Computed values

According to PBE+D3(BJ), a neutral vacant Se site in SnSSe (space group P2₁/m, monoclinic) (simulation box of 24 atoms) has a mean outward shift of the defect site's first shell of neighbours of 0.090 Å and a largest shift of a host atom of 0.474 Å.